Calculated properties

amorphous SiO<sub>2</sub> surface model (OH coverage = 4.1 nm⁻²), band of the skeletal bend at CH bonded to two C and Hf (mixed with the bend of CH bonded to two C and Hf; skeletal bend at Hf bonded to five C, N and two O; 2 modes per cell) at the reacting site after the step O-H* + O-Hf(C5H5)(NMe2)2* → (O)2Hf(C5H5)(NMe2)* + HNMe2 (earlier: HfCp(NMe2)3 binds at O-H and loses NMe2 as HNMe2), simulation cell of 1.5 nm² by r2SCAN+rVV10 (remark: such values missed their lab check in r2SCAN+rVV10; one small patch, and a learned potential made the glass; the product may have lower forms) -> lower end of the band's harmonic frequency range 859 1/cm, position of the band's highest-lying mode in the harmonic approximation 864 1/cm
orthorhombic lutetium monosilicide (#63) by RPBE (remark: not checked against measurements) -> G/A (ballistic) across (111) 0.564 ×10¹⁵ S/m², orientation-averaged ballistic conductance per unit area 0.463 ×10¹⁵ S/m²
gas-phase dissociation C5Me5⁺ → C10H14⁺ (SMILES C=C1C(C)=C(C)C(C)=C1C) + H, parent molecule: pentamethylcyclopentadienyl radical by ωB97M-V//ωB97X-D3(BJ) (remark: not checked against measurements) -> ΔE<sub>diss</sub>(0 K) 2.43 eV
amorphous gallium-zinc oxide (5:1 Ga:Zn), O atom (bonded to 3 Ga and 1 Zn; 3.19 Å from the defect) at interstitial H (charge +1; as a hydroxyl; nearest metals Ga at 2.4 Å, Zn at 2.4 Å, Ga at 2.6 Å, Ga at 3.1 Å and Ga at 3.2 Å) by r2SCAN (remark: not checked against measurements; a learned potential made the glass; without the cell's charged background, about 0.2 eV higher per unit of positive charge; with the core hole its sign may differ) -> initial-state ΔBE(O 1s) vs. the O mean in the defect-free film 0.90 eV, initial-state O 1s core-level shift (CLS) from the same atom's binding energy in the pristine structure 0.62 eV
Ca interstitial in a-Si<sub>4</sub>O<sub>5</sub>N<sub>2</sub>, +2 charge state, Fermi level at the middle of the gap, averaged over supercells using the most stable site in each by HSE06 on r2SCAN geometries (remark: not checked against measurements; a learned potential made the glass) -> incorporation energy relative to an isolated Ca atom -3.51 eV
first transition state in the aqueous cleavage of the B-O bond of B(OH)2-OSi(OH)3 (a cluster model of borosilicate glass) by F⁻, 3 further explicit waters, etchant at 1 mol/L, associative path; at this point: B-F forms by ωB97M-V/SMD//B3LYP-D4 -> B–O(leaving group) Wiberg bond index 0.91, q<sub>IAO</sub>(central B) 0.93 e, net atomic charge of the leaving O from IAO population analysis -0.89 e, B-F Wiberg bond order (forming bond) 0.23
SiO<sub>2</sub> layer on Si(001), Si dangling bond (backed by three Si, a model of the Pb1 centre) near the interface, 0.6 Å into the Si from interface 2, total charge 0, reaction: Si-H + HF → Si-F + H2 by r2SCAN + transition-state theory with a kT/h prefactor (remark: one path at one site in one model; not checked against measurements) -> base-10 logarithm of the zero-point-corrected forward rate in s⁻¹ at 125 °C -4.9, base-10 logarithm of the zero-point-corrected forward rate in s⁻¹ at 400 °C 2.6
gas-phase reaction HN(CH3)2 + Si(CH3)(OSiH3)3 → CH4 + Si(OSiH3)3(N(CH3)2), second reactant: a molecular model of a methyl; surface modeled: a low-k organosilicate by PW6B95-D3(BJ)//ωB97X-D3(BJ) (remark: not checked against measurements) -> enthalpy change from reactants to products at 298 K -65.6 kJ mol⁻¹